Simulation summary

Task: estimate the rev-vdW-DF2 result for TiCo (Pm-3m) (+2% biaxial strain in the (110) plane).
Answer: net magnetic moment μ 0.32 μB/atom